DFT results

We ran r2SCAN meta-GGA on CsCl-type LuCd in Pm-3m and found that its theoretical density is 9.87 g/cm3, its cohesion energy is 3.02 eV atom⁻¹ and its DOS(E_F) is 0.603 per eV per atom.

We ran DFT (PBEsol) on La2CdAl3 in R-3m and found that its theoretical density is 5.80 g/cm3 and its DOS(E_F) is 0.52 per eV per atom.

When InCuBaP2 in No. 119 is calculated with r2SCAN+rVV10, the theoretical density is 5.67 g/cm3, the ΔE vs. competing phases is 65 meV per atom and the cohesion energy is 3.88 eV atom⁻¹.

When LiNaRb2Te2 in No. 129 is calculated with r2SCAN+rVV10, the mean atomic volume is 34.2 A^3/atom.

We ran r2SCAN meta-GGA on TiBeLi2S4 in No. 82 and found that its theoretical density is 2.15 g/cm3.

We ran DFT (PBE) on Ir2SrP2 in No. 154 and found that its mean atomic volume is 18.9 A^3/atom.

We ran r2SCAN meta-GGA on GaIr3Sr2 in No. 166 and found that its formation energy per atom is -0.41 eV atom⁻¹.

When KVO(SO4)2 in P212121 is calculated with r2SCAN meta-GGA, the magnetization M is 0.00 μ_B/atom.

When NbCu2TlS4 in No. 40 is calculated with HSE06 hybrid DFT, the calculated minimum vertical gap between the valence and conduction bands is 2.35 eV and the calculated SOC-corrected band gap is 2.18 eV.

We ran DFT (PBEsol) on MnB2O4 in No. 82 and found that its W (frontier d-orbital bandwidth) is 1.50 eV, its maximum hopping amplitude t_max of the frontier d bands is 0.159 eV and its spread in frontier d-orbital energies ε_d is 0.96 eV.

We ran the Bethe-Salpeter equation (on r2SCAN's bands) on KH2AsO4 in I-42d and found that its E_b^BSE (lowest singlet exciton) is 1.542 eV, its E(first bright exciton) − E(S_1) is 453 meV, its total oscillator strength f_tot of the first bright exciton is 0.43 per nm³, its oscillator strength of the first bright exciton along its strongest polarization direction is 1.3 per nm³ and its singlet–triplet energy gap ΔE_ST is 457.3 meV.

When KLi2Bi in Fm-3m is calculated with r2SCAN meta-GGA, the magnetization M is 0.00 μ_B/atom.

We ran r2SCAN meta-GGA on In3Ho5 in No. 55 (spin-paired calculation) and found that its formation energy per atom is -0.49 eV atom⁻¹.

We ran r2SCAN+rVV10 on V2Ni5O8F4 in No. 2 and found that its largest atomic magnetic moment is 1.65 μB, its saturation magnetisation μ_0M_s is 0.00 T and its magnetic energy difference ΔE = E_other − E_FM (lowest-energy other order) is -8 meV per magnetic atom.

When CoTiH in No. 51 (double counting: fixed, kelvin: 600) is calculated with PBEsol+DMFT at 600 K with a fixed double counting, paramagnetic, the DMFT gap in the paramagnetic phase is 0.0 eV, the m*/m_band (DMFT) is 1.5, the DMFT Sommerfeld coefficient C_el/T per formula unit is 10.8 mJ/(mol K²), the largest dynamically screened local magnetic moment along a single axis in the paramagnetic phase (DMFT) is 0.4 μB and the largest unscreened (instantaneous) local moment along one axis within DMFT is 1.63 μB.

When Ga2CoHf3Sc3 in No. 189 is calculated with DFT (PBE), the formation energy per atom is -0.39 eV atom⁻¹.